DFT results

An O atom (bonded to 2 In and 2 Zn; 3.41 Å from the defect) at an O vacancy holding two H (charge +2; as one H on metal and a hydroxyl; the missing O was bonded to 2 In and 2 Zn; nearest metals Zn at 1.8 Å, Zn at 2.3 Å, In at 2.5 Å, In at 2.6 Å and Zn at 2.8 Å) in amorphous InZnO_x (In/Zn = 1/3) was studied in r²SCAN (remark: not checked against measurements; a learned potential made the glass; without the cell's charged background, about 0.2 eV higher per unit of positive charge; with the core hole its sign may differ), where its initial-state O 1s core-level binding energy shift relative to the O average in the defect-free film equals 0.17 eV and its change in the atom's initial-state O 1s binding energy on introducing the defect equals -0.01 eV.